DFT results

Crystal, Symmetry, Case, Method, Remark, Result
AgBSe2, I-42d, "(110) surface, 4.0 Å film", HSE06 hybrid DFT, -, average nearest-neighbor distance 2.101 Å; geometric slab thickness excluding atomic radii 3.429 Å; shortest interatomic distance 1.925 Å
HfTlS2Cl(100), No. 11, 16.0 Å thick, DFT-LDA, -, EA 4.40 eV
GaAuCr4C2, No. 187, "Ga_Cr⁰ (site 1 of 2), 32-atom cell, μi = μi(pure element)", r2SCAN meta-GGA, "doubtful: the cells may be in different spin or electronic states, so their differences needn't come from the stated change", E_form -0.25 eV
In4AsSb3, No. 121, "V_In⁰, 32-atom cell, μi = μi(pure element)", SevenNet-l3i5 (machine-learned potential), -, E_form 1.14 eV
SnAsSe3, No. 160, -, N12, -, theoretical electronic band gap 0.00 eV
Pt2La3, No. 148, "V_La⁰ (5-fold site), La-rich limit, 30-atom supercell", BEEF-vdW, doubtful: it includes the strain energy of another functional's geometry, E_form 0.82 eV
FeMn(10-10), No. 164, 4.2 Å thick, r2SCAN meta-GGA, -, density of states within about 0.2 eV of the Fermi energy 1.323 states/eV per atom; spin polarization near EF -6.44 %; maximum local spin moment 3.160 μ_B
Ag4LaMg5, No. 123, "Ag_Mg⁰ (site 2 of 3), 40-atom simulation cell", DFT (PBEsol), -, density of states within about 0.4 eV of the Fermi energy 0.432 states/eV per atom
AlCu2Pt(110), No. 216, 6.3 Å thick, WC, doubtful: it includes the strain energy of another functional's geometry, E_surf 1.81 J/m²
AgCuSnTe3, P21/m, "neutral Te-on-Ag antisite, 24-atom cell, from the pure elements", HSE06 hybrid DFT, doubtful: it includes the strain energy of another functional's geometry, E_form 0.16 eV
InTi4, -, "(010)-oriented film, thickness ≈ 8 Å, indexed as {001} in the underlying tetragonal cell, Al substituted for the outermost In", DFT (PBEsol), -, average nearest-neighbor distance 2.747 Å; height difference Δz between the highest and lowest atoms 5.593 Å; dNN between a substituted site and the rest of the film 2.752 Å
pyrite-type stannic oxide, -, "H_O, on 1 of 16 sublattice sites", r2SCAN meta-GGA, -, lattice parameter a 5.133 Å; average bond length at the dopant site (3 nearest neighbors) 2.132 Å; volume change per atom 1.899 %
Hg3Se2Te, No. 9, -, r2SCAN meta-GGA, -, volume per atom 31.4 Å³ per atom
AlZn2Ba2(010), No. 12, 9.9 Å thick, r2SCAN+SOC, -, density of states within about 0.2 eV of the Fermi energy 0.604 states/eV per atom
HfPtZn, Cmcm, "(100) surface, 8.6 Å film", vdW-DF-cx, doubtful: it includes the strain energy of another functional's geometry, E_surf 2.42 J/m²
PdV4, No. 69, -, HSE06 hybrid DFT, -, density of states within about 0.2 eV of the Fermi energy 0.840 states/eV per atom
PtMoVTi(110), No. 216, 8.7 Å thick, DFT (PBEsol), -, theoretical electronic band gap 0.00 eV
In5PdZr, No. 123, "Ni_Pd, Ni doping level: 16.7%", r2SCAN meta-GGA, -, density of states within about 0.4 eV of the Fermi energy 0.453 states/eV per atom
Co2CuGe2, No. 13, "Si_Ge (9-fold site), on 1 of 12 sublattice sites", MACE-MPA-0 (machine-learned potential), -, substitutional energy -0.46 eV
Ba2N6BrCl, Pm, -, r2SCAN meta-GGA, -, volume per atom 20.1 Å³ per atom
Ni5Mg3O8, No. 166, "Al_Ni (site 1 of 3), on 1 of 10 sublattice sites", r2SCAN meta-GGA, not the ground state, net spin magnetization integrated over the cell 17 μ_B; maximum local spin moment 1.658 μ_B
LaRhAsO, P4/nmm, "neutral As vacancy, 32-atom cell, from the pure elements", optB88-vdW, doubtful: it includes the strain energy of another functional's geometry, E_form 1.84 eV
Ag2Ti3, No. 139, "V_Ti⁰ (next to 8 Ti), 25-atom simulation cell", r2SCAN+D3(BJ), -, density of states within about 0.4 eV of the Fermi energy 0.884 states/eV per atom
GaZn3Ba(100), No. 107, 6.7 Å thick, DFT (PBEsol), -, E_surf 0.83 J/m²
In2Sc3Mg, -, "(110)-oriented film, roughly 8 angstroms thick", WC, -, density of states within about 0.2 eV of the Fermi energy 1.329 states/eV per atom
GaCd3, No. 63, -, DFT (PBEsol), -, theoretical electronic band gap 0.00 eV
Hf2TiMoSi2, P21/m, -, DFT (PBEsol), -, formation energy from the elements -0.77 eV per atom
Zn3CoMg2, No. 166, "Zn_Mg⁰, 24-atom cell, μi = μi(pure element)", DFT (PBEsol), doubtful, E_form 0.47 eV
NiCoRu, No. 25, -, r2SCAN meta-GGA, -, net spin moment 0.85 Bohr magnetons per atom
Cu7Au3(100), No. 12, 13.3 Å thick, r2SCAN+SOC, doubtful, density of states within about 0.2 eV of the Fermi energy 0.257 states/eV per atom
In5GaAs2Sb4, C2, "(100) surface, 6.7 Å film", DFT (PBEsol), -, E_surf 0.50 J/m²
La2Pt8P, Cm, -, r2SCAN meta-GGA, -, density of states within about 0.4 eV of the Fermi energy 0.425 states/eV per atom